Task: estimate the HSE12s result for a sheet of SnAu2F8.
Answer: ionization energy 10.71 eV